First-principles data

Q: What does LAK on r2SCAN geometries give for a Ga atom (neighbours O at 1.80, 1.81 and 1.85 Å; nearest metal In at 3.01 Å; 1.34 Å from the defect) at an O vacancy (charge +1; the missing O was bonded to 2 In and 1 Ga; nearest metals Ga at 1.3 Å, In at 1.9 Å, In at 2.7 Å, Ga at 3.3 Å and Zn at 3.6 Å) in InGaZnO4 (amorphous, low density, 5.53 g/cm³) (remark: a learned potential made the glass; this form is never the stable one in HSE06)?
A: The l = 0 component of the spin population in the atom's PAW augmentation sphere is 0.046 electrons, the p component of the local spin magnetization in the PAW sphere is 0.074 electrons and the local d spin magnetization in the PAW sphere is 0.014 electrons.